DFT results

Cr$_{5}$NiS$_{8}$ (#2), (010) surface plane, slab thickness = 10.3 Å
functional: PET-OMat-S (machine-learned potential)
remark: not the ground state
surface energy: 1.16 J/m²

Pd2Au8Al (C2/m), (100) surface, 6.9 Å film
functional: EAM (force field)
surface energy: 1.36 J/m²

RbBaBr$_{3}$ (#59), (100) surface plane, slab thickness = 9.8 Å
functional: r2SCAN
surface energy: 0.25 J/m²

CsCaSbBr$_{6}$ (#149), (11$\bar{2}$0) surface plane, slab thickness = 3.7 Å
functional: r2SCAN+SOC
remark: doubtful: it includes the strain energy of another functional's geometry
surface energy: 0.18 J/m²

HfZrZn4 (Immm), (100) surface, 4.3 Å film
functional: PET-OMAD-S (machine-learned potential)
surface energy: 1.59 J/m²

Rb4SSe (P4/mmm), (101) surface, 18.0 Å film
functional: HSE06
surface energy: 0.15 J/m²

SrTe (P63/mmc), (10-10) surface, 11.9 Å film
functional: r2SCAN+SOC
remark: doubtful: it includes the strain energy of another functional's geometry
surface energy: 0.50 J/m²

ScPdSi (#62), (001) surface plane, slab thickness = 11.2 Å
functional: PBEsol
surface energy: 1.98 J/m²